First-principles data

Calculations on GaGe (space group F-43m) (on the lattice of SnGe) with rSCAN yield a density of states within about 0.2 eV of the Fermi level of 0.710 states/eV per atom and a mean Fermi velocity of 6.414 10⁵ m/s. Calculations on tetragonal Ti2ZnGa (space group P4/mmm) (+2.4% biaxial strain in the (001) plane) with r2SCAN meta-GGA yield a density of states within about 0.2 eV of the Fermi level of 0.791 states/eV per atom, a mean Fermi velocity of 2.647 10⁵ m/s, an energy relative to the unstrained cell of 5.293 meV/atom and a mean in-plane stress, positive in tension of 2.613 GPa. With rVV10, we obtain for tetragonal Ni5FeCo4 (space group P4/mmm) (on the lattice of Mn5FeCo4) a density of states within about 0.2 eV of the Fermi level of 1.717 states/eV per atom, a spin polarisation near the Fermi level of -77.66 % and a largest spin moment on one atom of 2.719 μB. With HSE06 hybrid DFT, we obtain for SrPdCu4 (space group P-6m2) a density of states within about 0.2 eV of the Fermi level of 0.225 states/eV per atom. Calculations on tetragonal Fe3Co4Ga (space group P4/mmm) with r2SCAN meta-GGA yield a density of states within about 0.2 eV of the Fermi level of 0.196 states/eV per atom, a spin polarisation near the Fermi level of 63.55 % and a largest spin moment on one atom of 3.005 μB. Calculations on Ba2ScO4 (space group I4/mmm) with r2SCAN meta-GGA yield a density of states within about 0.2 eV of the Fermi level of 1.151 states/eV per atom. With r2SCAN+SOC, we obtain for trigonal Co2Pt7 (space group P-31m) a density of states within about 0.2 eV of the Fermi level of 0.825 states/eV per atom, a largest spin moment on one atom of 2.212 μB and a largest orbital moment on one atom, in size of 0.107 μB. Calculations on AgCu5 (space group P-3m1) with TM yield a density of states within about 0.2 eV of the Fermi level of 0.299 states/eV per atom.